First-principles data

selenium-doped GaAs (F-43m) with a dopant concentration of 6.9×10²⁰ atoms/cm³ (3.12% of the arsenic replaced), periodic array of neutral dopants, at the undoped r2SCAN lattice, no spin-orbit coupling
functional: LAK on r2SCAN geometries
remark: not checked against measurements
valence-band shift ΔE_v relative to the undoped crystal, aligned at the host cores: -0.071 eV
band-unfolding weight of the VBM state: 99 %
VBM weight on Se: 1.6 %
doping-induced conduction band edge shift (aligned at the host cores): -0.127 eV
unfolded spectral weight of the conduction band minimum: 84 %
Se character of the CBM: 3.4 %

2H-WS2 (P63/mmc) with a substitutional Nb_W density of 3.7×10²⁰ cm⁻³ (2% of the W sublattice), bulk layered crystal, periodic array of neutral dopants, at the undoped r2SCAN+rVV10 lattice, no spin-orbit coupling
functional: TASK on r2SCAN+rVV10 geometries
remark: not checked against measurements
valence-band shift ΔE_v relative to the undoped crystal, aligned at the host cores: 0.050 eV
band-unfolding weight of the VBM state: 98 %
VBM weight on Nb: 2.3 %
doping-induced conduction band edge shift (aligned at the host cores): 0.017 eV
unfolded spectral weight of the conduction band minimum: 98 %
Nb character of the CBM: 0.5 %

SnO2 (P42/mnm) with Bi on 4.17% of the Sn sites (1.1×10²¹ cm⁻³), periodic array of neutral dopants, at the undoped r2SCAN lattice, no spin-orbit coupling
functional: LAK on r2SCAN geometries
remark: not checked against measurements; its carriers are neither clearly free nor bound
valence-band shift ΔE_v relative to the undoped crystal, aligned at the host cores: -0.017 eV
band-unfolding weight of the VBM state: 99 %
VBM weight on Bi: 0.0 %
VBM spin splitting (minority − majority): 0.021 eV

InGaZnO4 (R3m) containing 3.1×10²¹ cm⁻³ of F_O defects (6.25% of O sites), crystal with Ga and Zn in separate layers, periodic array of neutral dopants, site beside 1 Ga and 3 Zn, at the undoped r2SCAN lattice, site symmetry 3m, no spin-orbit coupling
functional: LAK on r2SCAN geometries
remark: not checked against measurements; another form is close in energy, and other methods may prefer it
valence-band shift ΔE_v relative to the undoped crystal, aligned at the host cores: -0.278 eV
band-unfolding weight of the VBM state: 71 %
VBM weight on F: 0.9 %
doping-induced conduction band edge shift (aligned at the host cores): -0.176 eV
unfolded spectral weight of the conduction band minimum: 98 %
F character of the CBM: 0.9 %

Si3Ge in the P-4m2 structure with 2.08% substitution of Ge by As (2.5×10²⁰ cm⁻³), ordered alloy, periodic array of neutral dopants, at the undoped r2SCAN lattice, no spin-orbit coupling
functional: LAK on r2SCAN geometries
remark: not checked against measurements
valence-band shift ΔE_v relative to the undoped crystal, aligned at the host cores: -0.015 eV
band-unfolding weight of the VBM state: 98 %
VBM weight on As: 0.3 %
doping-induced conduction band edge shift (aligned at the host cores): -0.058 eV
unfolded spectral weight of the conduction band minimum: 94 %
As character of the CBM: 3.5 %

nitrogen-doped SiGe (F-43m) with a dopant concentration of 8.7×10²⁰ atoms/cm³ (3.7% of the germanium replaced), ordered alloy, periodic array of neutral dopants, at the undoped r2SCAN lattice, site symmetry 3m, no spin-orbit coupling
functional: TASK on r2SCAN geometries
remark: not checked against measurements; another form is close in energy, and other methods may prefer it
valence-band shift ΔE_v relative to the undoped crystal, aligned at the host cores: -0.061 eV
band-unfolding weight of the VBM state: 86 %
VBM weight on N: 1.7 %
VBM spin splitting (minority − majority): -0.004 eV

heavily germanium-doped GaAs (F-43m, 1.4×10²¹ dopant atoms/cm³ on 6.25% of the arsenic sites), periodic array of neutral dopants, at the undoped r2SCAN lattice, no spin-orbit coupling
functional: HSE06 on r2SCAN geometries
remark: not checked against measurements
valence-band shift ΔE_v relative to the undoped crystal, aligned at the host cores: 0.218 eV
band-unfolding weight of the VBM state: 94 %
VBM weight on Ge: 9.2 %
doping-induced conduction band edge shift (aligned at the host cores): 0.142 eV
unfolded spectral weight of the conduction band minimum: 97 %
Ge character of the CBM: 2.6 %

carbon-doped InAs (F-43m) with a dopant concentration of 2.8×10²⁰ atoms/cm³ (1.56% of the indium replaced), periodic array of neutral dopants, at the undoped r2SCAN+rVV10 lattice, no spin-orbit coupling
functional: DFT (r2SCAN)
remark: not checked against measurements; its carriers are neither clearly free nor bound
valence-band shift ΔE_v relative to the undoped crystal, aligned at the host cores: -0.012 eV
band-unfolding weight of the VBM state: 97 %
VBM weight on C: 0.1 %

2H-WS2 (P63/mmc) with a substitutional As_S density of 5.7×10²⁰ cm⁻³ (1.56% of the S sublattice), bulk layered crystal, periodic array of neutral dopants, at the undoped r2SCAN+rVV10 lattice, no spin-orbit coupling
functional: LAK on r2SCAN+rVV10 geometries
remark: not checked against measurements
valence-band shift ΔE_v relative to the undoped crystal, aligned at the host cores: 0.065 eV
band-unfolding weight of the VBM state: 98 %
VBM weight on As: 1.5 %
doping-induced conduction band edge shift (aligned at the host cores): 0.019 eV
unfolded spectral weight of the conduction band minimum: 98 %
As character of the CBM: 0.2 %

InGaZnO4 (R3m) containing 3.1×10²¹ cm⁻³ of Tl_Ga defects (25% of Ga sites), crystal with Ga and Zn in separate layers, periodic array of neutral dopants, at the undoped r2SCAN lattice, no spin-orbit coupling
functional: LAK on r2SCAN geometries
remark: not checked against measurements
valence-band shift ΔE_v relative to the undoped crystal, aligned at the host cores: 0.029 eV
band-unfolding weight of the VBM state: 94 %
VBM weight on Tl: 0.3 %
doping-induced conduction band edge shift (aligned at the host cores): -0.347 eV
unfolded spectral weight of the conduction band minimum: 95 %
Tl character of the CBM: 15 %

phosphorus-doped SnO2 (space group P42/mnm) with 4.17% of the tin substituted (1.1×10²¹ dopant atoms/cm³), periodic array of neutral dopants, at the undoped r2SCAN lattice, no spin-orbit coupling
functional: LAK on r2SCAN geometries
remark: not checked against measurements
valence-band shift ΔE_v relative to the undoped crystal, aligned at the host cores: 0.113 eV
band-unfolding weight of the VBM state: 86 %
VBM weight on P: 0.0 %
doping-induced conduction band edge shift (aligned at the host cores): -0.241 eV
unfolded spectral weight of the conduction band minimum: 96 %
P character of the CBM: 2.8 %

Si3Ge (P-4m2) with Al on 3.12% of the Ge sites (3.8×10²⁰ cm⁻³), ordered alloy, periodic array of neutral dopants, at the undoped r2SCAN lattice, no spin-orbit coupling
functional: DFT (r2SCAN)
remark: not checked against measurements
valence-band shift ΔE_v relative to the undoped crystal, aligned at the host cores: 0.067 eV
band-unfolding weight of the VBM state: 95 %
VBM weight on Al: 1.9 %
doping-induced conduction band edge shift (aligned at the host cores): 0.035 eV
unfolded spectral weight of the conduction band minimum: 98 %
Al character of the CBM: 0.5 %

silicon-doped InAs (F-43m) with a dopant concentration of 6.6×10²⁰ atoms/cm³ (3.7% of the arsenic replaced), periodic array of neutral dopants, at the undoped r2SCAN+rVV10 lattice, no spin-orbit coupling
functional: LAK on r2SCAN geometries
remark: not checked against measurements
valence-band shift ΔE_v relative to the undoped crystal, aligned at the host cores: 0.122 eV
band-unfolding weight of the VBM state: 92 %
VBM weight on Si: 5.9 %
doping-induced conduction band edge shift (aligned at the host cores): 0.100 eV
unfolded spectral weight of the conduction band minimum: 98 %
Si character of the CBM: 1.1 %

InGaZnO4 (R3m) with Zr on 25% of the In sites (3.1×10²¹ cm⁻³), crystal with Ga and Zn in separate layers, periodic array of neutral dopants, at the undoped r2SCAN lattice, no spin-orbit coupling
functional: HSE06 on r2SCAN geometries
remark: not checked against measurements
valence-band shift ΔE_v relative to the undoped crystal, aligned at the host cores: -0.024 eV
band-unfolding weight of the VBM state: 98 %
VBM weight on Zr: 0.1 %
doping-induced conduction band edge shift (aligned at the host cores): -0.092 eV
unfolded spectral weight of the conduction band minimum: 94 %
Zr character of the CBM: 1.7 %

SiGe (F-43m) with Bi on 3.12% of the Si sites (7.3×10²⁰ cm⁻³), ordered alloy, periodic array of neutral dopants, at the undoped r2SCAN lattice, no spin-orbit coupling
functional: TASK on r2SCAN geometries
remark: not checked against measurements
valence-band shift ΔE_v relative to the undoped crystal, aligned at the host cores: -0.023 eV
band-unfolding weight of the VBM state: 98 %
VBM weight on Bi: 2.9 %
doping-induced conduction band edge shift (aligned at the host cores): -0.109 eV
unfolded spectral weight of the conduction band minimum: 77 %
Bi character of the CBM: 6.4 %

SiC (polytype 3C, space group F-43m, dopant N, C-site dopant occupancy 3.12%, concentration 1.5×10²¹ cm⁻³), periodic array of neutral dopants, at the undoped r2SCAN lattice, no spin-orbit coupling
functional: HSE06 on r2SCAN geometries
remark: not checked against measurements
valence-band shift ΔE_v relative to the undoped crystal, aligned at the host cores: -0.075 eV
band-unfolding weight of the VBM state: 98 %
VBM weight on N: 1.1 %
doping-induced conduction band edge shift (aligned at the host cores): -0.099 eV
unfolded spectral weight of the conduction band minimum: 99 %
N character of the CBM: 1.4 %

4H-SiC (P63mc) at a substitutional Bi doping level of 7.6×10²⁰/cm³ (1.56% of Si lattice sites), periodic array of neutral dopants, site beside 4 C (quasi-cubic), at the undoped r2SCAN lattice, site symmetry 3m, no spin-orbit coupling
functional: LAK on r2SCAN geometries
remark: not checked against measurements; another form is close in energy, and other methods may prefer it
valence-band shift ΔE_v relative to the undoped crystal, aligned at the host cores: -0.006 eV
band-unfolding weight of the VBM state: 96 %
VBM weight on Bi: 1.1 %
VBM spin splitting (minority − majority): 0.010 eV
doping-induced conduction band edge shift (aligned at the host cores): -0.025 eV
unfolded spectral weight of the conduction band minimum: 84 %

ZnO (P63mc) with Mg on 2.78% of the Zn sites (1.2×10²¹ cm⁻³), periodic array of neutral dopants, at the undoped r2SCAN lattice, no spin-orbit coupling
functional: LAK on r2SCAN geometries
remark: not checked against measurements
valence-band shift ΔE_v relative to the undoped crystal, aligned at the host cores: -0.026 eV
band-unfolding weight of the VBM state: 97 %
VBM weight on Mg: 0.0 %
doping-induced conduction band edge shift (aligned at the host cores): 0.037 eV
unfolded spectral weight of the conduction band minimum: 100 %
Mg character of the CBM: 0.6 %

Ge (Fd-3m) with In on 0.781% of the Ge sites (3.4×10²⁰ cm⁻³), periodic array of neutral dopants, at the undoped r2SCAN lattice, no spin-orbit coupling, conduction band edge taken at L
functional: DFT (r2SCAN)
remark: not checked against measurements
valence-band shift ΔE_v relative to the undoped crystal, aligned at the host cores: 0.078 eV
band-unfolding weight of the VBM state: 94 %
VBM weight on In: 2.6 %
doping-induced conduction band edge shift (aligned at the host cores): 0.027 eV
unfolded spectral weight of the conduction band minimum: 97 %
In character of the CBM: 0.3 %

InGaZnO4 (R3m) containing 1.4×10²¹ cm⁻³ of Hf_Ga defects (11.1% of Ga sites), crystal with Ga and Zn in separate layers, periodic array of neutral dopants, at the undoped r2SCAN lattice, no spin-orbit coupling
functional: TASK on r2SCAN geometries
remark: not checked against measurements
valence-band shift ΔE_v relative to the undoped crystal, aligned at the host cores: -0.069 eV
band-unfolding weight of the VBM state: 96 %
VBM weight on Hf: 0.2 %
doping-induced conduction band edge shift (aligned at the host cores): -0.003 eV
unfolded spectral weight of the conduction band minimum: 98 %
Hf character of the CBM: 1.2 %

La-substituted β-Ga2O3 (C2/m, La on Ga sites, La/(La+Ga) = 4.17 at.%, 1.6×10²¹ cm⁻³), periodic array of neutral dopants, site beside 6 O, at the undoped r2SCAN lattice, site symmetry m, no spin-orbit coupling
functional: HSE06 on r2SCAN geometries
remark: not checked against measurements
valence-band shift ΔE_v relative to the undoped crystal, aligned at the host cores: -0.004 eV
band-unfolding weight of the VBM state: 80 %
VBM weight on La: 0.7 %
doping-induced conduction band edge shift (aligned at the host cores): 0.165 eV
unfolded spectral weight of the conduction band minimum: 91 %
La character of the CBM: 0.4 %

GaAs (F-43m) with Te on 1.56% of the As sites (3.4×10²⁰ cm⁻³), periodic array of neutral dopants, at the undoped r2SCAN lattice, no spin-orbit coupling
functional: LAK on r2SCAN geometries
remark: not checked against measurements
valence-band shift ΔE_v relative to the undoped crystal, aligned at the host cores: -0.026 eV
band-unfolding weight of the VBM state: 99 %
VBM weight on Te: 1.2 %
doping-induced conduction band edge shift (aligned at the host cores): -0.018 eV
unfolded spectral weight of the conduction band minimum: 99 %
Te character of the CBM: 0.4 %

bromine-doped SnO2 (space group P42/mnm) with 3.12% of the oxygen substituted (1.7×10²¹ dopant atoms/cm³), periodic array of neutral dopants, at the undoped r2SCAN lattice, site symmetry m, no spin-orbit coupling
functional: LAK on r2SCAN geometries
remark: not checked against measurements; another form is close in energy, and other methods may prefer it
valence-band shift ΔE_v relative to the undoped crystal, aligned at the host cores: -0.030 eV
band-unfolding weight of the VBM state: 83 %
VBM weight on Br: 5.1 %
doping-induced conduction band edge shift (aligned at the host cores): -0.013 eV
unfolded spectral weight of the conduction band minimum: 96 %
Br character of the CBM: 1.8 %

boron-doped SiGe (F-43m) with a dopant concentration of 3.7×10²⁰ atoms/cm³ (1.56% of the germanium replaced), ordered alloy, periodic array of neutral dopants, at the undoped r2SCAN lattice, no spin-orbit coupling
functional: DFT (r2SCAN)
remark: not checked against measurements
valence-band shift ΔE_v relative to the undoped crystal, aligned at the host cores: 0.032 eV
band-unfolding weight of the VBM state: 99 %
VBM weight on B: 0.9 %
doping-induced conduction band edge shift (aligned at the host cores): 0.022 eV
unfolded spectral weight of the conduction band minimum: 99 %
B character of the CBM: 0.2 %